DFT results

Within r²SCAN, Y3AgGa3 in C2/m (remark: the magnetic order is undecided) is found to have a net spin moment of 0.00 μB per atom.

Within an optimally tuned hybrid with spin-orbit coupling, MgAl2Te4 in I-4 is found to have a calculated band gap of 3.19 eV.

Co at an interstitial site (Co(i)) in orthorhombic yttrium tungstate in Pbcn was studied in r2SCAN, against HSE06's band edges, where its donor level below the CBM equals 1.98 eV, its acceptor level above the VBM equals 5.60 eV and its deepest defect transition level, from the nearer of the VBM and CBM equals 2.48 eV.

Within r²SCAN, boron carbide (B13C2) is found to have a net spin moment of 0.00 μB per atom.

Sr2Eu2In2N in I4_1/amd was studied in r2SCAN+rVV10, where its density equals 6.15 g/cm3, its energy above the convex hull of competing phases equals 22 meV atom⁻¹, its cohesion energy equals 3.41 eV per atom and its DOS(EF) equals 0.89 per eV per atom.

RbNa2Bi(012) surface in Pmmn was studied in r2SCAN+rVV10 (remark: perhaps lowered by a distortion), where its surface energy equals 0.31 J m⁻².

Within r2SCAN+D4, AlSb24As7S48 in Cm is found to have a net spin moment of 0.00 μB per atom.

Nb5Si2As(114) surface in I4/mcm was studied in r2SCAN+rVV10, where its surface energy equals 2.51 J m⁻².

ZnInAlO4 in R3m was studied in r²SCAN, where its net spin moment equals 0.00 μB per atom.

AcGaN(0001) surface in R-3m was studied in r²SCAN, where its work function equals 1.71 eV.

Within r²SCAN, Cu4In3AlSe8 in P1 is found to have a volume of 23.8 Å^3/atom.

Pd4GeAs in Pnma was studied in r²SCAN, where its net spin moment equals 0.00 μB per atom.

Within r²SCAN, HfSiAs in P4/nmm is found to have an incompressibility of 131 GPa.

K2Th2Se5(010) surface in Cmcm was studied in r2SCAN+rVV10, where its ionisation energy equals 3.17 eV.

SiTe in Cmc21 was studied in r2SCAN, over all directions, where its electron effective mass m* equals 0.23 m0.

Li2MgCdP2(100) surface in P-4m2 was studied in band alignment (HSE06, as a correction to r2SCAN+rVV10) (remark: about 0.5 eV less on a face of like energy), where its HSE06 driving force for photocatalytic H₂ evolution at pH 7 equals 1.47 eV.